Calculated properties

S$_7$Sc$_{37}$Si$_{30}$ (Immm, #71) was studied in r²SCAN, where its ρ equals 3.37 g/cm3, its decomposition energy ΔE$_d$ (compound minus competing phases) equals 10 meV per atom, its cohesive energy equals 5.28 eV atom⁻¹ and its density of states at the Fermi level equals 0.41 per eV per atom.

CuO$_{12}$P$_3$Sr$_4$ (I-42d, #122) was studied in r²SCAN, where its ρ equals 4.07 g/cm3, its decomposition energy ΔE$_d$ (compound minus competing phases) equals 70 meV per atom and its cohesive energy equals 5.62 eV atom⁻¹.